Simulation summary

- tetragonal intermetallic NbW4Mo5 (#123), neutral vacant Nb site (Va_Nb), 40-atom host supercell, chemical potentials taken from the elemental phases: DFT (PBEsol) formation energy 4.33 eV
- tetragonal intermetallic MnFeCoNi (#119), neutral Mn on the Co site (Mn_Co), 32-atom host supercell, chemical potentials taken from the elemental phases: DFT (PBEsol) (remark: doubtful) formation energy -0.26 eV
- triclinic lead tin selenide Pb7SnSe8 (#2), neutral Sn on the Se site (Sn_Se) (site 4 of 4), 32-atom host supercell, chemical potentials taken from the elemental phases: r2SCAN+SOC (remark: doubtful: it includes the strain energy of another functional's geometry) formation energy 2.41 eV
- In3Ga4PAs6 (P1), neutral Ga-on-In antisite (next to 3 As and 1 P), 28-atom cell, from the pure elements: hybrid DFT (HSE06) (remark: doubtful: it includes the strain energy of another functional's geometry) formation energy -0.27 eV
- monoclinic Ga2Si2O7 (#12), neutral H interstitial defect (H_i), 33-atom host supercell, chemical potentials taken from the elemental phases: rev-vdW-DF2 (remark: doubtful: it includes the strain energy of another functional's geometry) formation energy 1.76 eV
- orthorhombic intermetallic SrCu (#62), neutral vacant Cu site (Va_Cu) (site 1 of 2), 32-site supercell, μ_Cu at the Cu-rich limit: DFT (PBEsol) formation energy 0.34 eV
- orthorhombic ytterbium copper lead selenide YbCuPbSe3 (#63), neutral Pb on the Yb site (Pb_Yb), 36-atom host supercell, chemical potentials taken from the elemental phases: DFT (r2SCAN) formation energy 4.06 eV
- rhombohedral Y8PtSe3S4 (#166), neutral S on the Se site (S_Se), 32-atom host supercell, chemical potentials taken from the elemental phases: DFT (LDA) (remark: doubtful: it includes the strain energy of another functional's geometry) formation energy -0.57 eV
- Mg4In3Ga2 (C2/m), neutral In-on-Mg antisite (next to 1 Ga, 7 In and 4 Mg), 36-atom cell, from the pure elements: hybrid DFT (HSE06) (remark: doubtful: it includes the strain energy of another functional's geometry) formation energy 0.31 eV
- tetragonal intermetallic ZnGa3Al12 (#123), neutral vacant Al site (Va_Al) (site 1 of 5), 32-atom host supercell, chemical potentials taken from the elemental phases: DFT (r2SCAN) (remark: doubtful) formation energy 0.33 eV
- rhombohedral zirconium aluminum oxide Zr6AlO (#148), neutral vacant O site (Va_O), 32-atom host supercell, chemical potentials taken from the elemental phases: SevenNet-l3i5 (machine-learned potential) formation energy 6.02 eV
- monoclinic Pb6SnSe4Te3 (#8), neutral vacant Pb site (Va_Pb) (site 1 of 6), 42-atom host supercell, chemical potentials taken from the elemental phases: DFT (r2SCAN) formation energy 1.99 eV
- Ti3SiCN (P-3m1), neutral N vacancy, 48-atom cell, from the pure elements: PET-OMat-S (machine-learned potential) formation energy 3.39 eV
- tetragonal nickel cobalt telluride NiCo2Te4 (#141), neutral vacant Co site (Va_Co), 28-atom host supercell, chemical potentials taken from the elemental phases: revTPSS (remark: doubtful: it includes the strain energy of another functional's geometry) formation energy 1.30 eV
- tetragonal intermetallic In12GaSn3 (#123), neutral vacant Sn site (Va_Sn) (site 2 of 2), 32-atom host supercell, chemical potentials taken from the elemental phases: DFT (r2SCAN) formation energy -0.11 eV
- cubic intermetallic CaAu2In (#225), neutral Ca on the Au site (Ca_Au), 32-atom host supercell, chemical potentials taken from the elemental phases: hybrid DFT (HSE06) (remark: doubtful: it includes the strain energy of another functional's geometry) formation energy 0.61 eV